With PBE, we obtain for ordered Ga₀.₅Al₀.₅P₀.₅Sb₀.₅ in #160 (in the GaAlAsSb lattice) a density of states within about 0.2 eV of the Fermi level of 0.049 states/eV per atom. Calculations on Zr₂VCN₂ in #156 with PET-OMAD-S (machine-learned potential) yield a shear modulus (Hill average) of 147.9 GPa, a Young's modulus (Hill average) of 370.6 GPa, an elastic constant C11 of 425.3 GPa, an elastic constant C12 of 140.6 GPa, an elastic constant C13 of 175.8 GPa and an elastic constant C33 of 409.5 GPa. Calculations on Co₄B₃ in #15 (under biaxial strain of +1.5% in the (100) plane) with PBE yield a density of states within about 0.4 eV of the Fermi level of 0.944 states/eV per atom, a spin polarisation near the Fermi level of -25.45 %, a largest spin moment on one atom of 0.343 μB, an energy relative to the unstrained cell of 4.591 meV/atom and a mean in-plane stress, positive in tension of 5.845 GPa. Calculations on ordered YSc₀.₅In₀.₅N₂ in #10 (under biaxial strain of -0.5% in the (010) plane) with PBEsol yield a lattice constant a of 5.715 Å, a lattice constant b of 3.354 Å, a lattice constant c of 5.789 Å, a density of 6.285 g/cm³, a mean distance to the nearest neighbour of 2.323 Å and a shortest distance from In to its first shell of neighbours of 2.341 Å. With r2SCAN+rVV10, we obtain for Cu₂ScAlO₄ in #164 an elastic constant C33 of 498.9 GPa, an elastic constant C44 of 27.68 GPa, a Poisson's ratio (Hill average) of 0.339, a longitudinal speed of sound in a polycrystal of 7.127 km/s, a transverse speed of sound in a polycrystal of 3.517 km/s and an elastic Debye temperature of 525.2 K. With PBE+U, we obtain for Gd₆Ni₁₃Cd₄ in #229 a largest spin moment on one atom of 6.930 μB. With LDA, we obtain for ordered Mg₀.₇₅Zn₀.₂₅O in #123 (at 5 GPa) a volume of 9.0 Å³/atom. Calculations on Zn4SSeTe2 in P3m1 with r²SCAN yield a mean electron effective mass of 0.16 m_e. With optB88-vdW, we obtain for ordered Si₀.₅Sn₀.₅ in #166 a volume of 28.2 Å³/atom. With PBEsol, we obtain for Pt2PdNiSi4 in Pm (+2% biaxial strain in the (001) plane) a volume of 14.3 Å³/atom. With MACE-MPA-0 (machine-learned potential), we obtain for ordered Sn₀.₂Ge₀.₇Si₀.₁ in #160 (remark: without LO-TO splitting) a highest zone-center phonon frequency of 336 cm-1. With EAM (force field), we obtain for D022 TiAl₃ (ε = -2.4% along [110], all other strain components zero) (remark: doubtful: it relaxed to a cell whose proportions differ from the given one's by over 8%) an energy relative to the unstrained cell of 3.210 meV/atom and a uniaxial stress, positive in tension of -2.694 GPa. With PBE, we obtain for Li₂SrHfGe₂ in #189 (uniaxial strain ε = -1.2% along [11-20]) a volume of 20.4 Å³/atom. With optB88-vdW, we obtain for W4SSe6Te in Cm (remark: doubtful: it includes the strain energy of another functional's geometry) a formation energy of -0.51 eV/atom. Calculations on Mn₃PtCu₂Sb₃ in #156 with LDA yield a theoretical band gap of 0.00 eV. With revTPSS, we obtain for ordered Ge₀.₅Si₀.₅O₂ in #82 a mean electron effective mass of 0.55 m_e.